First-principles data

VNiPd6 (Pm)
functional: r2SCAN meta-GGA
volumetric mass density: 10.81 g/cc
crystal binding energy relative to isolated atoms: 4.36 eV atom⁻¹
DOS at E_F: 0.788 per eV per atom

YGeCl5 (P21/m)
functional: r2SCAN+D4
volumetric mass density: 2.92 g/cc
decomposition energy ΔE_d (compound minus competing phases): 32 meV atom⁻¹